delta-TaN (space group No. 225), dilute-limit Si incorporation / DFT (r2SCAN) / change of volume by one atom of Si on N's site 11.8 Å³